Simulation summary

With PBEsol ΔSCF on r²SCAN+rVV10 geometries, we obtain for an F atom (bonded to C; one of 3 alike) of intact adsorbed CF4 on hydroxylated (-111) surface of monoclinic HfO2 with 2.3 terminal and 2.3 bridging OH groups per nm² (at a coverage of 0.76/nm²) (remark: not checked against measurements) a F 1s binding energy shift relative to F bonded to C in gas-phase CF4 of -0.81 eV.
With LDA, we obtain for polar orthorhombic (Pca21) ZrO2 with Er on 6.25% of the cation sites and compensating vacancies on 1.56% of the O sites (stress-free, one quasi-random Zr30Er2O63 cell) (remark: not checked against measurements) a bulk modulus (Voigt–Reuss–Hill average) of 221 GPa and a shear modulus (Voigt–Reuss–Hill average) of 100 GPa.
With PBEsol on HSE06 geometries, we obtain for the Al vacancy in θ-Al2O3 [C2/m] (charge -1, spin 1, on the Al site with 4 O at a mean 1.77 Å, about C2h symmetry, nucleus: Al with 4 O at 1.73 to 1.80 Å, 3.2 Å from the atom with the most spin, mean of 2 alike) (remark: the sign means little, as η is near 1) a ²⁷Al quadrupolar coupling constant of -5.00 MHz.
Calculations on an O atom (bonded to 3 In; 3.80 Å from the defect) at an O vacancy (charge 0; the missing O was bonded to 4 In; nearest metals In at 1.9 Å, In at 2.1 Å, In at 2.3 Å, In at 2.3 Å and In at 3.4 Å) in a-In–Ga–Zn–O with cation ratio In:Ga:Zn = 10:1:1 with LAK on r²SCAN geometries (remark: such values missed their lab check; a learned potential made the glass) yield a ¹⁷O quadrupolar coupling constant C_Q of 3.61 MHz.
Calculations on Zn on Ga's site in InGaZnO4 [P2/m] (with its cations ordered, in its lowest form at each charge) with HSEsol (remark: the supercell may bias an open shell's anisotropy; not checked against measurements) yield a dΔE_f/dε for (001) in-plane biaxial strain (positive in tension), q = +1, ε_F = 0 at the VBM of -57 meV/% and a strain coefficient of the formation energy for uniaxial stress along [100], tension positive, charge state q = +1, E_F = VBM of -13 meV/%.
With DD-r²SCAN, we obtain for Ir on Si's site in alpha-quartz SiO2 [P3221] (net spin 2 μB at charge -3 and 1 μB at charge -4) (remark: the spin is unsure; an unsure charge correction; such barriers missed their lab check, and real ones can be far lower) a classical barrier for electron capture at charge state -3 (configuration-coordinate diagram) of 0.01 eV and an electron capture barrier from Marcus theory (initial charge state -3) of 0.01 eV.
With r²SCAN-D4//ωB97X-D3(BJ), we obtain for gaseous NiF3 (name: nickel trifluoride) a ΔE_elec (doublet − quartet) of 0.39 eV.
With TASK, we obtain for oxygen interstitial near the heterointerface of an amorphous HfO2 film on amorphous InGaZn4O7 (3.1 Å into the amorphous InGaZn4O7 from interface 1, bonded to 1 Ga + 1 In + 2 Zn at charge 0, bonded to 1 Ga + 1 In + 2 Zn at charge -2) (remark: one site in one model; a metastable level in HSE06; the glass itself may hold the carrier; includes a wider rearrangement of the stack; the same calculation in HSE06 missed its lab check) a 0/-1 CTL referenced to the VBM of amorphous InGaZn4O7 of 0.93 eV and a -1/-2 CTL referenced to the VBM of amorphous InGaZn4O7 of 0.80 eV.